Formula  Space group  Case  Method  Remark  Result
W2NbRu2Cu  P4mm  -  optB88-vdW  -  D(E) averaged from about 0.2 eV below to about 0.2 eV above EF 0.959 states/eV per atom
Cd2Mg2SeS3  C2  -  r2SCAN  without LO-TO splitting  highest-frequency Γ mode without LO–TO splitting 347 cm^-1
LiIrSe2  R-3m  -  PBEsol  doubtful: two programs disagree under PBEsol  lowest zone-centre optic mode frequency (negative when imaginary) 102.8 cm^-1
VWCN  Amm2  -  AM05  -  D(E) averaged from about 0.2 eV below to about 0.2 eV above EF 0.148 states/eV per atom
CdHf3N4  Pm-3m  -  PET-MAD-S 1.6 (machine-learned potential)  -  vL (polycrystal) 5.897 km s⁻¹; speed of sound (shear waves, polycrystal) 3.407 km s⁻¹; ΘD (elastic) 493.4 K
L10 AuCu  P4/mmm  under uniaxial strain of -2.4% in the [001] direction  PBEsol  without LO-TO splitting  highest-frequency Γ mode without LO–TO splitting 205 cm^-1
Zr2VCN2  Cm  -  PBEsol  -  density ρ 6.735 g cm⁻³; average nearest-neighbor distance ⟨dNN⟩ 2.140 Å; cell length a 7.693 Å; b 3.049 Å; c lattice constant 5.938 Å; angle between the a and c axes of the conventional cell 104.6 deg
CsAgH3  I4/mmm  -  r2SCAN  without LO-TO splitting  highest-frequency Γ mode without LO–TO splitting 1771 cm^-1
ordered Mg0.5Cd0.25Zn0.25O  P-4m2  under uniaxial strain of +1% in the [001] direction  optPBE-vdW  -  strain energy 0.184 meV atom⁻¹; uniaxial stress σ (positive in tension) 0.496 GPa
AuCu2Sn  I-4m2  -  PET-OMat-S (machine-learned potential)  -  enthalpy of formation -0.01 eV/atom
Ba2Cd2P2O  I4/mmm  -  MACE-MPA-0 (machine-learned potential)  -  lowest zone-centre optic mode frequency (negative when imaginary) -36.14 cm^-1
Cu2FeCl4  I-42m  -  LDA+U  -  total magnetic moment per atom 0.00 Bohr magnetons per atom